Computed values

Q: What does r²SCAN, quasi-harmonic to first order give for zircon-type YAsO4?
A: The mean linear thermal expansion at 300 K by r2SCAN is 3.8 10⁻⁶/K, the mean linear thermal expansion from 300 to 1000 K by r2SCAN is 4.9 10⁻⁶/K, the mean Grüneisen parameter at 300 K by r2SCAN is 0.65 and the thermal pressure coefficient at 300 K by r2SCAN is 1.51 MPa/K.

Q: What does r²SCAN+rVV10, for the best-conducting or the mean polarisation give for La4Al3O10 (I4/mmm)?
A: The photon energy at which transitions between bands give an ε2 of 1 for the best-conducting or the mean polarisation is 0.83 eV and the energy of the lowest plasmon for the best-conducting or the mean polarisation is 0.72 eV.